First-principles data

We ran MACE-MPA-0 (machine-learned potential) on InMn₂NaTe₄ (I4̄2m) and found that its lowest optical phonon at the zone centre (negative if imaginary) is 43.73 cm⁻¹.

We ran r²SCAN on CSn₉ (Cm) and found that its calculated band gap is 0.00 eV.